DFT results

PET-OMat-S+D3(BJ) (machine-learned potential) predicts that chalcopyrite magnesium silicon nitride (I-42d) has a ΔE$_f$ of -1.33 eV/atom.